crystal	symmetry	case	theory	cell length a [Å]	lattice parameter b [Å]	unit-cell parameter c [Å]	volumetric mass density [g/cm³]	average nearest-neighbor distance [Å]	shortest Si–neighbor distance in the first coordination shell [Å]
Sn$_2$GeSi	Pmm2	-2% biaxial strain in the (001) plane	DFT-LDA	4.109	4.168	6.145	5.335	2.507	2.436